First-principles data

| Crystal | System | Theory | Remark | Migration barrier in all three dimensions [eV] |
|---|---|---|---|---|
| silicon carbide (SiC) | C-vacancy-assisted migration of C-site O, 3C, q = +2 | r2SCAN | this method missed its lab check | 5.03 |